Simulation summary

At the r2SCAN molecular dynamics level, the recoil ejection of N from the surface of N/Cu(110) at a coverage of 11.2 atoms/nm² (kick along the outward normal to the N atom, which has 4 N-Cu bonds to the surface and is outermost, 0.72 nm² cell at 0 K, one trajectory after a recoil of 6.331 eV) shows an upward displacement of the N atom at 82.36 fs of 3.54 Å.